Computed values

Formula & Case & Functional & Remark & Result \\
\hline
oxygen vacancy (V_O) in the vicinity of the Al$_{2}$O$_{3}$/Al$_{0.25}$Ga$_{0.75}$N(0001) interface & depth 0.8 Å in the amorphous Al$_{2}$O$_{3}$ from interface 1 (Ga-polar (0001) Al$_{0.25}$Ga$_{0.75}$N/a-Al$_{2}$O$_{3}$), site with 2 Al and 1 Ga neighbours & DFT (r2SCAN) & one site in one model; a metastable level in HSE06; a nearby site is lower; a lower state of another sort isn't counted; a lower structure may be missing; the same calculation in HSE06 missed its lab check & Fermi level position above the Al$_{0.25}$Ga$_{0.75}$N VBM where the stable charge state changes between +2 and +1 1.76 eV \\
N vacancy near the interface of Si$_{3}$N$_{4}$ on the polar faces of Al$_{0.25}$Ga$_{0.75}$N & 3.7 Å into amorphous Si$_{3}$N$_{4}$ from interface 2 (N face, (000$\bar{1}$), of Al$_{0.25}$Ga$_{0.75}$N), site bonded to 3 Si & HISS & one site in one model; a metastable level in HSE06; the glass itself may hold the carrier; includes a wider rearrangement of the stack; the defect moves or rebonds away from this site; not converged with the cell's size; the same calculation in HSE06 missed its lab check & Fermi level position above the Al$_{0.25}$Ga$_{0.75}$N VBM where the stable charge state changes between +3 and +2 3.86 eV \\
Ga dangling bond (backed by three N) with Si in place of the Ga near the interface of SiO2 on the polar faces of Al0.25Ga0.75N & cation-polar (0001) Al$_{0.25}$Ga$_{0.75}$N/SiO$_{2}$ interface #1, site 0.6 Å into Al$_{0.25}$Ga$_{0.75}$N & DFT (r2SCAN) & one site in one model; one charge is only metastable; the defect moves or rebonds away from this site; the same calculation in HSE06 missed its lab check & Fermi level position above the Al$_{0.25}$Ga$_{0.75}$N VBM where the stable charge state changes between 0 and -1 3.38 eV; Fermi level position above the Al$_{0.25}$Ga$_{0.75}$N VBM where the stable charge state changes between 0 and -2 3.44 eV; Fermi level position above the Al$_{0.25}$Ga$_{0.75}$N VBM where the stable charge state changes between -1 and -2 3.49 eV \\
N vacancy in the interfacial region of pseudomorphic Al$_{0.25}$Ga$_{0.75}$N on GaN(0001) & 0.9 Å into GaN from interface 2, N-polarity (000$\bar{1}$) face of GaN touching Al$_{0.25}$Ga$_{0.75}$N, 1 bonds to Al and 3 to Ga & hybrid DFT (HSE06) & one site in one model; this method missed its lab check & Fermi level position above the Al$_{0.25}$Ga$_{0.75}$N VBM where the stable charge state changes between +1 and 0 3.39 eV; conduction band minimum of Al$_{0.25}$Ga$_{0.75}$N minus the (+1/0) charge transition level 0.33 eV \\